Computed values

At the HSEsol level, Mg3BePo4 [P-43m] shows a net magnetic moment μ of 0.00 μB per atom.

According to DFT-HSE06, rhombohedral MgTiB2O6 [R-3, #148] has a net magnetic moment μ of 0.00 μB per atom.

At the DFT-r2SCAN level, orthorhombic Fe2CrGe3 [Cmmm, #65] shows a net magnetic moment μ of 0.95 μB per atom.

At the DFT-PBE level, tetragonal Pt2FeLi [P4/mmm, #123] shows a net magnetic moment μ of 0.00 μB per atom.